Calculated properties

Formula & Space group & Case & Method & Remark & Result \\
\hline
KNbO$_3$ & No. 221 & (001) plane strained biaxially by +3% & PBE & - & strain-induced change in total energy 27.30 meV per atom; mean in-plane stress σ$_∥$ (positive = tensile) 10.72 GPa \\
ordered InSb$_{0.25}$As$_{0.75}$ & No. 156 & (0001) plane strained biaxially by +0.8% & SevenNet-l3i5 (machine-learned potential) & - & strain-induced change in total energy 0.978 meV per atom; mean in-plane stress σ$_∥$ (positive = tensile) 0.623 GPa \\
cubic SrTiO$_3$ & - & under uniaxial strain of +1.6% in the [111] direction & PBEsol & - & strain-induced change in total energy 2.570 meV per atom; uniaxial tensile stress (negative in compression) 4.448 GPa \\
MgS & No. 186 & under uniaxial strain of -1.5% in the [1$\bar{1}$00] direction & MACE-MPA-0 (machine-learned potential) & - & strain-induced change in total energy 0.880 meV per atom; uniaxial tensile stress (negative in compression) -0.799 GPa \\
WTiCN & No. 164 & (0001) plane strained biaxially by +1.5% & SevenNet-l3i5 (machine-learned potential) & - & strain-induced change in total energy 8.224 meV per atom; mean in-plane stress σ$_∥$ (positive = tensile) 8.330 GPa \\
TiSiO4 & P-6m2 & +1% uniaxial strain along [11-20], other dimensions held & LDA & - & strain-induced change in total energy 1.010 meV per atom; uniaxial tensile stress (negative in compression) 1.581 GPa \\
Pd$_3$Nb$_2$Se$_8$ & No. 55 & +2% equibiaxial strain in (001), other strain components zero & PET-MAD-S 1.6 (machine-learned potential) & - & strain-induced change in total energy 2.454 meV per atom; mean in-plane stress σ$_∥$ (positive = tensile) 0.905 GPa \\
Mg$_2$Zn$_3$S$_4$Se & No. 160 & ε = +4.5% along [11$\bar{2}$0], all other strain components zero & PET-OMat-S (machine-learned potential) & - & strain-induced change in total energy 12.14 meV per atom; uniaxial tensile stress (negative in compression) 3.764 GPa \\
TiSnS$_4$ & No. 74 & +1.5% equibiaxial strain in (100), other strain components zero & PBE & - & strain-induced change in total energy 2.522 meV per atom; mean in-plane stress σ$_∥$ (positive = tensile) 1.321 GPa \\
Sc$_2$GeSiO$_7$ & No. 8 & (001) plane strained biaxially by +3% & rigid-ion Morse (force field) & - & strain-induced change in total energy 12.88 meV per atom; mean in-plane stress σ$_∥$ (positive = tensile) 5.449 GPa \\
HgS & No. 186 & (10$\bar{1}$0) plane strained biaxially by -0.5% & PBEsol & - & strain-induced change in total energy 0.293 meV per atom; mean in-plane stress σ$_∥$ (positive = tensile) -0.362 GPa \\
Ti2Co2NiSi4 & P3m1 & +1.5% biaxial strain in the (11-20) plane, other dimensions held & MACE-MPA-0 (machine-learned potential) & - & strain-induced change in total energy 6.396 meV per atom; mean in-plane stress σ$_∥$ (positive = tensile) 4.725 GPa \\
ordered CdS$_{0.5}$Se$_{0.5}$ & No. 156 & under uniaxial strain of +1.5% in the [0001] direction & Stillinger-Weber (force field) & - & strain-induced change in total energy 1.793 meV per atom; uniaxial tensile stress (negative in compression) 1.443 GPa \\
InGa3N4 & P63mc & +3.38% shear strain between [1-100] and [0001] & GFN1-xTB (tight binding) & - & strain-induced change in total energy 1.736 meV per atom; shear stress component 1.190 GPa \\
Pt$_3$Fe & No. 123 & +3.6% equibiaxial strain in (001), other strain components zero & MACE-MPA-0 (machine-learned potential) & - & strain-induced change in total energy 57.39 meV per atom; mean in-plane stress σ$_∥$ (positive = tensile) 15.42 GPa \\
Cu2ZnGeTe4 & I-4 & -1.6% biaxial strain in the (001) plane & PBEsol & - & strain-induced change in total energy 3.082 meV per atom; mean in-plane stress σ$_∥$ (positive = tensile) -1.173 GPa \\
GeO$_2$ & No. 119 & (100) plane strained biaxially by +1% & PET-MAD-S 1.6 (machine-learned potential) & - & strain-induced change in total energy 0.679 meV per atom; mean in-plane stress σ$_∥$ (positive = tensile) 0.429 GPa \\
ordered Ge$_{0.5}$Si$_{0.5}$O$_2$ & No. 14 & (010) plane strained biaxially by +2.4% & rigid-ion Morse (force field) & - & strain-induced change in total energy 17.30 meV per atom; mean in-plane stress σ$_∥$ (positive = tensile) 12.60 GPa \\
K$_2$SnGeCl$_6$ & No. 6 & (100) plane strained biaxially by +1.5% & PBEsol & - & strain-induced change in total energy 0.400 meV per atom; mean in-plane stress σ$_∥$ (positive = tensile) 0.224 GPa \\
ordered WS$_{1.5}$Se$_{0.5}$ & - & freestanding sheet, uniaxially strained by +1.5% along a shortest lattice vector, transverse dimensions unchanged & Stillinger-Weber (force field) & - & strain-induced change in total energy 2.482 meV per atom; uniaxial stress (tension positive) 1.824 N/m \\
GeSi$_5$ & No. 12 & ε = -1.5% along [001], all other strain components zero & PBEsol & - & strain-induced change in total energy 3.028 meV per atom; uniaxial tensile stress (negative in compression) -3.160 GPa \\
ordered Sn$_{0.5}$Ge$_{0.25}$Si$_{0.25}$ & No. 25 & (001) plane strained biaxially by +0.5% & GFN1-xTB (tight binding) & - & strain-induced change in total energy 0.303 meV per atom; mean in-plane stress σ$_∥$ (positive = tensile) 0.371 GPa \\
Hf$_3$ZrNb$_2$N$_6$ & No. 156 & (0001) plane strained biaxially by +1.2% & PBE & doubtful & strain-induced change in total energy 4.026 meV per atom \\
K$_2$HfF$_6$ & No. 15 & (001) plane strained biaxially by -1% & PET-OMAD-S (machine-learned potential) & - & strain-induced change in total energy 0.711 meV per atom; mean in-plane stress σ$_∥$ (positive = tensile) -0.822 GPa \\